Calculated properties

compound & space group & method & calculated energy band gap [eV] \\
\hline
Ni$_{4}$Cu$_{3}$Ga$_{2}$ & P-3m1 & DFT-r2SCAN & 0.00 \\